an intermediate of the gas-phase oxidative addition Ru(chd)(CO)2 + H2 → RuH2(chd)(CO)2 (singlet, with both the old and the new bonds; chd: 1,3-cyclohexadiene) was studied in ωB97X-D3(BJ), where its breaking H–H bond length equals 0.87 Å, its Mayer bond order of the hydrogen–hydrogen bond that breaks during the reaction equals 0.61, its r(Ru–H) for the bond made in the reaction equals 1.76 Å and its Mayer bond order of the Ru–H bond formed in the reaction equals 0.34.
the gas-phase abstraction GeH4 + H → GeH3 + H2 was studied in ωB97X-D3(BJ), where its new H-H bond length (product 2) equals 0.76 Å and its Mayer bond index for the second product's new H-H bond equals 1.00.
the gas-phase abstraction SiH(N(CH3)2)3 + H → Si(N(CH3)2)3 + H2 was studied in ωB97X-D3(BJ), where its new H-H bond length (product 2) equals 0.76 Å and its Mayer bond index for the second product's new H-H bond equals 1.00.
Within ωB97X-D3(BJ), the gas-phase reaction CH3CH2OH + SiH(NH2)3 → H2 + Si(NH2)3(OCH2CH3) (second reactant: a molecular model of a hydride on nitride; surface modeled: silicon nitride) is found to have a H-H distance (new bond in the first product) of 0.76 Å, a H-H Mayer bond order (new bond in the first product) of 1.00, a newly formed Si–O bond distance in product 2 of 1.65 Å, a Mayer bond order between the newly bonded Si and O atoms in the second product of 1.14 and a partial atomic charge of silicon in the second product (Hirshfeld method) of 0.48 e.
the reactant complex of the gas-phase protolysis SiH3N(CH3)2 + HCOOH → SiH2(N(CH3)2)(OCHO) + H2 (singlet) was studied in ωB97X-D3(BJ), where its interatomic distance for the H-H bond made in the reaction equals 3.17 Å and its MBO(H–H) for the bond made in the reaction equals 0.00.
the gas-phase oxidative addition IrCp(CO) + H2 → IrH2Cp(CO) was studied in ωB97X-D3(BJ), where its r(H···H) in the product, broken bond equals 1.97 Å, its bond order (Mayer) of the cleaved hydrogen–hydrogen bond in the reaction product equals 0.03, its r(Ir–H) for the bond formed in the product equals 1.58 Å, its Mayer bond order (MBO) of the newly formed Ir–H bond in the product equals 0.88 and its q_Hirshfeld(Ir) in the product equals 0.06 e.
Within ωB97X-D3(BJ), the gas-phase reaction H2O + SiH(NH2)3 → H2 + Si(OH)(NH2)3 (second reactant: a molecular model of a hydride on nitride; surface modeled: silicon nitride) is found to have a H-H distance (new bond in the first product) of 0.76 Å, a H-H Mayer bond order (new bond in the first product) of 1.00, a newly formed Si–O bond distance in product 2 of 1.65 Å, a Mayer bond order between the newly bonded Si and O atoms in the second product of 1.21 and a partial atomic charge of silicon in the second product (Hirshfeld method) of 0.48 e.
the gas-phase silyl-transfer TS leading from the reactants SiH(CH3)3 and SiH4 to the products CH3Si(CH3)2SiH3 and H2 (singlet path) was studied in ωB97X-D3(BJ), where its H···H distance (forming bond) equals 0.93 Å and its Mayer bond-order index for the developing H-H bond equals 0.51.